Calculated properties

- CdI2-type hafnium disulfide, -0.75% uniaxial strain along [11-20]: r2SCANh computed lowest direct bandgap 2.809 eV
- rhombohedral SrAgZnGa (R3m), on the lattice of SrPdZnGa: LDA DOS within ~0.2 eV of E_F 0.486 states/eV per atom, Fermi velocity averaged over the Fermi surface 5.898 10⁵ m/s
- orthorhombic SrYAgS2Se (Cmcm): LMBJ average electron effective mass 0.91 m0
- cubic NiAgIn (F-43m): PBEsol (remark: without LO-TO splitting) top zone-centre optical mode 205 cm-1
- cubic V2MoCr (F-43m), -1.5% biaxial strain in the (001) plane: MS1 volume 13 Å3/atom
- cubic MgSc2Ga (Fm-3m): HSE03 computed band gap E_g 0.0 eV
- orthorhombic lead(IV) sulfide (Pnnm), on the lattice of PbSe2: LDA computed lowest direct bandgap 0.720 eV
- cubic ZrAu2Ga (Fm-3m): PBEsol computed band gap E_g 0.0 eV